the first transition state in the aqueous cleavage of the Hf-N bond of Hf(NH2)3-NHHf(NH2)3 (a cluster model of a nitrogen-rich nitride of Hf) by H2O2 (keeping its O-O bond), 3 further explicit waters, etchant at 1 mol/L, a path on which the metal first binds the new group; at this point: Hf-O forms by B3LYP-D4/C-PCM → modulus of the imaginary frequency ω_i 88 cm⁻¹
second transition state in the aqueous acid hydrolysis of the Al-Sb bond of Al(OH)2(H2O)-SbH2 (a cluster model of AlSb) by H3O⁺, 3 further explicit waters, etchant at 1 mol/L, hydrolysis; at this point: H transfer by B3LYP-D4/C-PCM → modulus of the imaginary frequency ω_i 1279 cm⁻¹
TS of the oxidative addition CoH(PF3)3(g) + CH3CH2I(g) → CoH(C2H5)I(PF3)3(g), S = 0 pathway by ωB97X-D3(BJ) → modulus of the imaginary frequency ω‡ 454 cm⁻¹, Hirshfeld charge of the first reactant fragment -0.11 e
transition state of the gas-phase protolysis Ru(CH3)Cp(CO)2 + HCOOH → Ru(HCOO)(CH3)(CO)2 + CpH, S = 0 pathway by ωB97X-V → modulus of the imaginary frequency ω‡ 465 cm⁻¹, Hirshfeld charge of the first reactant fragment -0.08 e